Calculated properties

PtTiCaSrO₆ (I4̄) by RPA@r2SCAN (remark: doubtful: the cell and its end members may not have kept one structure) → energy relative to the composition-weighted average of Sr₂TiPtO₆ and Ca₂TiPtO₆ in their I4/m forms 6.904 meV/atom